DFT results

Fe6GaGe in P4/mmm, +3% biaxial strain in the (001) plane, other dimensions held by PBEsol+DMFT → largest persistent d-electron local moment in the paramagnet 1.956 μ_B, maximum instantaneous local moment of a d shell 2.415 μ_B
H8Co3P2O12 in P21/c by PBEsol+DMFT → largest persistent d-electron local moment in the paramagnet 2.896 μ_B, maximum instantaneous local moment of a d shell 2.914 μ_B